First-principles data

At the PBEsol level, A15 Zr3Au (r²SCAN geometry) shows a G/A (ballistic) across (001) of 0.573 ×10¹⁵ S/m², a G/A (ballistic) across (110) of 0.609 ×10¹⁵ S/m² and a G/A (ballistic) across (111) of 0.627 ×10¹⁵ S/m².